Computed values

crystal	space group	case	method	result
MnFeAl2(110)	#63	12.2 Å thick	HSE06 hybrid DFT	density of electronic states g(E) within roughly 0.2 eV on either side of the Fermi level 0.332 states/eV per atom; spin polarisation in the vicinity of the Fermi level -23.13 %; largest atomic spin magnetic moment 3.840 μ_B
ScMnF5	#15	Sb-for-Mn substitution, on 1 of 4 sublattice sites	DFT-LDA	total spin magnetic moment of the cell 16 μ_B; largest atomic spin magnetic moment 4.866 μ_B